Formula, Symmetry, Case, Theory, Remark, Result
cobalt metal, "Fm3̄m, cubic", "Cᵢ center, ferromagnetic, most stable site, C next to 6 Co, C taken from diamond", r²SCAN on rescaled RPBE geometries, the same calculation in RPBE missed its lab check on heats of solution; this functional tends to overestimate metals' moments, dissolution energy neglecting zero-point vibrations 1.58 eV
Mo interstitial in a-TiO₂, -, "charge +3, Fermi level at mid-gap, mean over cells' lowest sites", HSE06 on r²SCAN geometries, not checked against measurements; a learned potential made the glass, solution energy relative to a free Mo atom -8.49 eV
trinickel silicide, "Pm3̄m, cubic", "Oᵢ center, most stable site, O next to 1 Si and 3 Ni, O taken from O2 gas", r2SCAN meta-GGA, not checked against measurements, dissolution energy neglecting zero-point vibrations 1.00 eV; ZPE-corrected solution energy 1.06 eV
an extra Co atom in amorphous HfO2, -, "charge 0, mean over cells' lowest sites", PBEsol on r²SCAN geometries, not checked against measurements; a learned potential made the glass; the glass settled further in some cells; an electronic state is unsure, E_sol vs. bulk Co 2.23 eV; solution energy relative to a free Co atom -3.59 eV
pentatitanium trisilicide, "P6₃/mcm, hexagonal", Mo_Si center, r2SCAN meta-GGA, not checked against measurements, "defect formation energy of dissolved Mo, chemical potentials fixed by bulk Mo and bulk Si 3.20 eV"
titanium(III) nitride, "Fm3̄m, cubic", "one Cl atom captured by the N monovacancy, Cl next to 6 Ti and 12 N, including the vacancy's formation, Cl taken from Cl2 gas, removed N referred to the pure element", PBEsol on rescaled r²SCAN geometries, not checked against measurements, dissolution energy neglecting zero-point vibrations 4.31 eV; dissolution energy with r2SCAN zero-point correction 4.35 eV
Co interstitial in a-Si₂N₂O, -, "charge +2, Fermi level at mid-gap, mean over cells' lowest sites", r²SCAN+rVV10 on r²SCAN geometries, not checked against measurements; a learned potential made the glass; the guest binds to a flaw of the glass in some cells; the glass settled further in some cells, E_sol vs. bulk Co 3.38 eV; solution energy relative to a free Co atom -1.51 eV
Cu, Fm-3m, "S trapped at a vacancy, S next to 12 Cu, including the vacancy's formation, S taken from H2S with release of H2", r²SCAN+rVV10 on rescaled r²SCAN geometries, not checked against measurements, dissolution energy neglecting zero-point vibrations 0.73 eV; dissolution energy with r2SCAN zero-point correction 0.62 eV
molybdenum monophosphide, "P6̄m2, hexagonal", Cu_Mo center, r2SCAN meta-GGA, not checked against measurements, "defect formation energy of dissolved Cu, chemical potentials fixed by bulk Cu and bulk Mo 2.44 eV"
an extra Ir atom in amorphous Si3N4, -, "charge 0, mean over cells' lowest sites", r²SCAN+rVV10 on r²SCAN geometries, not checked against measurements; a learned potential made the glass; the guest binds to a flaw of the glass in some cells; the glass settled further in some cells, E_sol vs. bulk Ir 2.29 eV; solution energy relative to a free Ir atom -5.28 eV
densified non-crystalline SiO₂, -, "one Ne atom, at one cell's lowest site, centred 2.77 Å from the nearest atom of the undisturbed glass, closest contact Ne to O 2.79 Å", r²SCAN+rVV10, not checked against measurements; the glass is a bond-switching model, "incorporation energy E_inc (free-gas reference, negative means bound) -0.14 eV; zero-point vibrational energy (ZPVE) correction to the solution energy 0.02 eV"
vanadium(III) nitride, "P6̄m2, hexagonal", W_V center, optB86b-vdW on r²SCAN geometries, not checked against measurements, "defect formation energy of dissolved W, chemical potentials fixed by bulk W and bulk V 1.24 eV"
an extra Al atom in amorphous Si4O5N2, -, "charge +1, Fermi level at mid-gap, mean over cells' lowest sites", DD-PBE0 on r²SCAN geometries, not checked against measurements; a learned potential made the glass, solution energy relative to a free Al atom -3.55 eV
a-SiCN:H with 39 at.% H (modeled as Si₃₆N₂₂C₂₈H₅₄), -, "one N2 molecule, at one cell's lowest site, centred 3 Å from the nearest atom of the undisturbed glass, closest contact N to H 2.77 Å", r²SCAN on r²SCAN+rVV10 geometries, not checked against measurements; the glass is a bond-switching model, "incorporation energy E_inc (free-gas reference, negative means bound) -0.09 eV"
Cu interstitial in a-As₂Se₃, -, "charge 0, mean over cells' lowest sites", r²SCAN+rVV10 on r²SCAN geometries, not checked against measurements; a learned potential made the glass; the guest binds to a flaw of the glass in some cells, E_sol vs. bulk Cu 0.05 eV; solution energy relative to a free Cu atom -4.09 eV
Nb, Im-3m, "N trapped at a vacancy, N next to 6 Nb, including the vacancy's formation, N taken from NH3 with release of H2", RPBE on rescaled r²SCAN geometries, not checked against measurements, dissolution energy neglecting zero-point vibrations 1.12 eV; dissolution energy with r2SCAN zero-point correction 0.71 eV
palladium, "Fm3̄m, cubic", "Cᵢ center, most stable site, C next to 6 Pd, C taken from CH4 with release of H2", r²SCAN+rVV10 on rescaled r²SCAN geometries, "the same calculation in r2SCAN missed its lab check on heats of solution; run without spin, though r2SCAN would give the crystal moments", dissolution energy neglecting zero-point vibrations 1.64 eV; dissolution energy with r2SCAN zero-point correction 1.07 eV
V interstitial in a-TiN, -, "relaxed from the largest voids, mean over sites", PBEsol on r²SCAN geometries, not checked against measurements; a learned potential made the glass, E_sol vs. bulk V -0.64 eV
Ta₄N₃, "I4/mmm, tetragonal", "Ru_Ta center, an ordered alloy, the lowest of the inequivalent sites, rich limits set by the pure elements or spontaneous vacancies, ignoring other compounds", PBEsol on r²SCAN geometries, not checked against measurements, "defect formation energy of dissolved Ru, Ta-rich chemical potentials, bulk Ru reference 2.14 eV; defect formation energy of dissolved Ru, N-rich chemical potentials, bulk Ru reference 1.13 eV"
vitreous Si₂N₂O, -, "one Ar atom, at one cell's lowest site, centred 2.53 Å from the nearest atom of the undisturbed glass, closest contact Ar to O 2.70 Å", r²SCAN on r²SCAN+rVV10 geometries, not checked against measurements; a learned potential made the glass, "incorporation energy E_inc (free-gas reference, negative means bound) 0.80 eV"
Si interstitial in a-Cu₅₀Ta₅₀, -, "relaxed from the largest voids, mean over sites", RPBE on r²SCAN geometries, not checked against measurements; a learned potential made the glass, E_sol vs. bulk Si -0.60 eV
vanadium aluminium carbide, "P6₃/mmc, hexagonal", Ru_V center, PBEsol on r²SCAN geometries, not checked against measurements, "defect formation energy of dissolved Ru, chemical potentials fixed by bulk Ru and bulk V 1.16 eV"
K interstitial in a-Si₃N₄, -, "charge +1, Fermi level at mid-gap, mean over cells' lowest sites", PBEsol on r²SCAN geometries, not checked against measurements; a learned potential made the glass; the guest binds to a flaw of the glass in some cells; the glass settled further in some cells, E_sol vs. bulk K -0.63 eV; solution energy relative to a free K atom -1.56 eV
OSG network (SiCOH) of composition Si₂₂C₂₂O₃₃H₆₆ with as many CH3 groups as silicon atoms, -, "one HF molecule, at one cell's lowest site, centred 2.32 Å from the nearest atom of the undisturbed glass, closest contacts H to O 1.62 Å and F to H 2.41 Å", rev-vdW-DF2 on r²SCAN+rVV10 geometries, not checked against measurements; the glass is a bond-switching model, "incorporation energy E_inc (free-gas reference, negative means bound) -0.51 eV"